Calculated properties

With r²SCAN, we obtain for SrPtAs2O5 (Pmmn, No. 59) a ρ of 6.05 g/cc, an energy above the lowest-energy combination of other phases of 125 meV atom⁻¹ and an E_coh per atom of 4.68 eV per atom.
Calculations on Fe2Ga2Ge3 (P4/nmm, No. 129) with r²SCAN yield a ρ of 6.86 g/cc, an energy above the lowest-energy combination of other phases of 144 meV atom⁻¹, an E_coh per atom of 3.73 eV per atom and an electronic DOS g(EF) of 0.31 per eV per atom.
With r2SCAN+rVV10, we obtain for Ca6Mg3SiSb2N2 (P-3m1, No. 164) a ρ of 3.32 g/cc, an energy above the lowest-energy combination of other phases of 162 meV atom⁻¹ and an E_coh per atom of 3.61 eV per atom.
Calculations on Co3Ni4Ge (R-3m, No. 166) with r²SCAN yield a ρ of 9.23 g/cc, an energy above the lowest-energy combination of other phases of 114 meV atom⁻¹, an E_coh per atom of 4.60 eV per atom and an electronic DOS g(EF) of 0.95 per eV per atom.